{"formula": "Rb2NaLiSe2", "sg": "P-4m2", "xc": "PBEsol", "remark": "without LO-TO splitting", "highest Γ-point phonon frequency [cm-1]": 283}
{"formula": "L21 TiNi2Ga", "xc": "HSE06", "remark": "without LO-TO splitting", "highest Γ-point phonon frequency [cm-1]": 254}
{"formula": "Cu2SiSeTe2", "sg": "Cmc2_1", "xc": "PET-OMat-S (machine-learned potential)", "remark": "without LO-TO splitting", "highest Γ-point phonon frequency [cm-1]": 350}
{"formula": "SrMg2Ti2O7", "sg": "Imm2", "case": "-2% uniaxial strain along [100]", "xc": "r²SCAN", "remark": "without LO-TO splitting", "highest Γ-point phonon frequency [cm-1]": 775}
{"formula": "Sn3GeO8", "sg": "P-4m2", "case": "under biaxial strain of +2% in the (110) plane", "xc": "r²SCAN", "remark": "without LO-TO splitting", "highest Γ-point phonon frequency [cm-1]": 783}
{"formula": "Sr3P2", "sg": "P-3m1", "xc": "PBEsol", "remark": "without LO-TO splitting", "highest Γ-point phonon frequency [cm-1]": 226}
{"formula": "FrBaF3", "sg": "R3c", "xc": "HSE06", "remark": "without LO-TO splitting", "highest Γ-point phonon frequency [cm-1]": 373}
{"formula": "NaAgAl2S4", "sg": "I-4", "xc": "r²SCAN", "remark": "without LO-TO splitting", "highest Γ-point phonon frequency [cm-1]": 446}